Calculated properties

With r2SCAN meta-GGA, we obtain for the (10-10) surface of Al₂MnSi (#194) a specific surface energy of 1.46 J m-2.
Calculations on the (011) surface of ZrRh₂Si (#62) with r2SCAN meta-GGA yield a work function of 3.40 eV.
Calculations on Ti₃Zn₂O₈ (#212) (temperature: 300) with Boltzmann equation in the hybrid HSE06 yield a direction-averaged lattice thermal conductivity κ_lat at 300 K from the HSE06 phonon BTE of 9.13 W/m-K, a κ_L along the lowest-κ direction at 300 K (HSE06, BTE) of 9.13 W/m-K, a κ_ph anisotropy ratio (max/min, 300 K, HSE06-BTE) of 1.00, a phonon ⟨Γ/ω⟩ at 300 K (HSE06, BTE) of 2.62 % and a proportion of lattice thermal conductivity due to interband phonon tunnelling at 300 K (Boltzmann transport, HSE06) of 6.93 %.
Calculations on defect chalcopyrite Ga₂ZnS₄ with r2SCAN meta-GGA yield a κ_L along a at 300 K (BTE, r2SCAN) of 13.67 W/m-K, a κ_ph(300 K) parallel to b from the Peierls–Boltzmann equation at the r²SCAN level of 13.67 W/m-K, a c-axis lattice thermal conductivity at 300 K from the Boltzmann transport equation with r2SCAN of 18.24 W/m-K, a r2SCAN BTE mean free path Λ_50 at 50% thermal conductivity accumulation at 300 K of 176.7 nm, an isotopically pure average lattice thermal conductivity at 300 K (r2SCAN, BTE) of 15.71 W/m-K and a four-phonon contribution to the total scattering rate of heat-carrying phonons at 300 K (BTE, r2SCAN) of 7.7 %.
Calculations on the (10-12) surface of Zr₂CS MAX phase (#194) with r2SCAN meta-GGA yield a specific surface energy of 2.04 J m-2.
Calculations on Gd₄O₄Se₃ (#8) (temperature: 300) with Boltzmann equation in PET-OMat, on a structure that the potential relaxed and DFT didn't (remark: without scattering by spins) yield an average κ_L at 300 K (MLIP, BTE) of 5.50 W/m-K, a κ_L along the highest-κ_L direction (BTE, MLIP, 300 K) of 8.58 W/m-K, a MLIP-BTE phonon thermal conductivity at 300 K, minimised over all directions of 2.28 W/m-K, a κ_ph anisotropy ratio (max/min, 300 K, MLFF + BTE) of 3.77, an isotropic average of κ_l at 300 K in the absence of isotopic disorder (MLFF-based Boltzmann transport calculation) of 5.62 W/m-K and a κ_lat (a axis, 300 K, MLIP-BTE) of 5.63 W/m-K.
Calculations on Ni₄LuP₂ (#136) with r2SCAN meta-GGA yield a density of 9.04 g/cm³, an E_compound − E_competing phases of -10 meV atom⁻¹, a cohesive energy (E_coh) of 5.11 eV/atom and a N(E_F) of 0.66 per eV per atom.
Calculations on AlTlSiO₄ (#14) with r2SCAN meta-GGA yield a formation energy of -2.72 eV/atom.